Task: estimate the GGA-PBEsol result for perovskite SrTiO₃ with 2 Er substituting for Ti and 1 O vacancy per 4 formula units (lowest-energy configuration found, zero stress, space group Pm) (remark: not checked against measurements; 4f levels left out).
Answer: calculated E_g 2.56 eV

Q: What does DD-PBE0 on r2SCAN+rVV10 geometries give for perovskite SrTiO₃ with 1 substitutional Y_Ti and 1 interstitial H in 4 formula units (lowest-energy config. found, stress σ = 0, s.g. P1) (remark: not checked against measurements)?
A: The calculated E_g is 3.83 eV.